Computed values

- C15 TaCr$_{2}$: G0W0@r2SCAN lifetime of electrons at 2 eV by G0W0 5.0 fs, inelastic mean free path of electrons at 2 eV by G0W0 1.2 nm, inelastic mean free path of electrons at 5 eV by G0W0 0.6 nm, lifetime of holes at 2 eV by G0W0 7.7 fs, inelastic mean free path of holes at 2 eV by G0W0 1.2 nm
- InSn$_{2}$As$_{2}$ (R-3m): G0W0@r2SCAN lifetime of electrons at 2 eV by G0W0 11.6 fs, inelastic mean free path of electrons at 2 eV by G0W0 13.2 nm, inelastic mean free path of electrons at 5 eV by G0W0 2.7 nm, lifetime of holes at 2 eV by G0W0 10.6 fs, inelastic mean free path of holes at 2 eV by G0W0 8.0 nm
- NaSn$_{2}$As$_{2}$ (R-3m): G0W0@r2SCAN lifetime of electrons at 2 eV by G0W0 11.8 fs, inelastic mean free path of electrons at 2 eV by G0W0 6.0 nm, inelastic mean free path of electrons at 5 eV by G0W0 1.5 nm, lifetime of holes at 2 eV by G0W0 3.2 fs, inelastic mean free path of holes at 2 eV by G0W0 1.7 nm
- HgCdZn (P3m1): G0W0@r2SCAN lifetime of electrons at 2 eV by G0W0 15.5 fs, inelastic mean free path of electrons at 2 eV by G0W0 21.1 nm, inelastic mean free path of electrons at 5 eV by G0W0 4.8 nm, lifetime of holes at 2 eV by G0W0 9.6 fs, inelastic mean free path of holes at 2 eV by G0W0 12.0 nm
- HgBS (R-3m): G0W0@r2SCAN lifetime of electrons at 2 eV by G0W0 13.6 fs, inelastic mean free path of electrons at 2 eV by G0W0 10.3 nm, inelastic mean free path of electrons at 5 eV by G0W0 2.7 nm, lifetime of holes at 2 eV by G0W0 7.8 fs, inelastic mean free path of holes at 2 eV by G0W0 8.8 nm
- BaScSi (P4/nmm), start: r²SCAN: G0W0@r2SCAN lifetime of electrons at 2 eV by G0W0 2.4 fs, inelastic mean free path of electrons at 2 eV by G0W0 0.5 nm, lifetime of holes at 2 eV by G0W0 5.1 fs, inelastic mean free path of holes at 2 eV by G0W0 1.0 nm, inelastic mean free path of electrons at 5 eV by G0W0 0.3 nm
- Pt$_{2}$CuSn$_{2}$ (P-3m1): G0W0@r2SCAN lifetime of electrons at 2 eV by G0W0 11.2 fs, inelastic mean free path of electrons at 2 eV by G0W0 10.1 nm, inelastic mean free path of electrons at 5 eV by G0W0 2.7 nm, lifetime of holes at 2 eV by G0W0 16.2 fs, inelastic mean free path of holes at 2 eV by G0W0 3.8 nm
- SnBi$_{2}$Sb$_{2}$ (P-3m1), start: r²SCAN: G0W0@r2SCAN lifetime of electrons at 2 eV by G0W0 10.9 fs, inelastic mean free path of electrons at 2 eV by G0W0 8.7 nm, inelastic mean free path of electrons at 5 eV by G0W0 1.6 nm
- BiSe (Fm-3m): G0W0@r2SCAN lifetime of electrons at 2 eV by G0W0 3.3 fs, inelastic mean free path of electrons at 2 eV by G0W0 4.2 nm, inelastic mean free path of electrons at 5 eV by G0W0 2.5 nm, lifetime of holes at 2 eV by G0W0 20.8 fs, inelastic mean free path of holes at 2 eV by G0W0 10.5 nm
- Hf2As3 (P4/nmm), start: r²SCAN: G0W0@r2SCAN lifetime of electrons at 2 eV by G0W0 13.4 fs, inelastic mean free path of electrons at 2 eV by G0W0 5.6 nm, inelastic mean free path of electrons at 5 eV by G0W0 0.9 nm
- Zn$_{3}$Al (R-3m): G0W0@r2SCAN lifetime of electrons at 2 eV by G0W0 17.8 fs, inelastic mean free path of electrons at 2 eV by G0W0 28.2 nm, inelastic mean free path of electrons at 5 eV by G0W0 4.9 nm, lifetime of holes at 2 eV by G0W0 16.4 fs, inelastic mean free path of holes at 2 eV by G0W0 20.8 nm
- Os4AlSi3 (Im-3m), start: r²SCAN: G0W0@r2SCAN lifetime of electrons at 2 eV by G0W0 13.2 fs, inelastic mean free path of electrons at 2 eV by G0W0 5.0 nm, lifetime of holes at 2 eV by G0W0 8.8 fs, inelastic mean free path of holes at 2 eV by G0W0 4.0 nm, inelastic mean free path of electrons at 5 eV by G0W0 3.3 nm
- Ta$_{2}$NbB$_{2}$ (Cmmm): G0W0@r2SCAN lifetime of electrons at 2 eV by G0W0 18.3 fs, inelastic mean free path of electrons at 2 eV by G0W0 10.2 nm, inelastic mean free path of electrons at 5 eV by G0W0 1.0 nm, lifetime of holes at 2 eV by G0W0 10.2 fs, inelastic mean free path of holes at 2 eV by G0W0 2.9 nm
- AgGa3 (Pm-3m): G0W0@r2SCAN lifetime of electrons at 2 eV by G0W0 13.1 fs, inelastic mean free path of electrons at 2 eV by G0W0 17.5 nm, inelastic mean free path of electrons at 5 eV by G0W0 4.1 nm, lifetime of holes at 2 eV by G0W0 11.8 fs, inelastic mean free path of holes at 2 eV by G0W0 13.9 nm
- Ta$_{5}$CN$_{4}$ (P-6m2): G0W0@r2SCAN lifetime of electrons at 2 eV by G0W0 16.7 fs, inelastic mean free path of electrons at 2 eV by G0W0 8.5 nm, inelastic mean free path of electrons at 5 eV by G0W0 1.6 nm, lifetime of holes at 2 eV by G0W0 4.5 fs, inelastic mean free path of holes at 2 eV by G0W0 1.2 nm
- YSn (Cmcm): G0W0@r2SCAN lifetime of electrons at 2 eV by G0W0 7.0 fs, inelastic mean free path of electrons at 2 eV by G0W0 3.4 nm, inelastic mean free path of electrons at 5 eV by G0W0 0.7 nm, lifetime of holes at 2 eV by G0W0 6.7 fs, inelastic mean free path of holes at 2 eV by G0W0 2.1 nm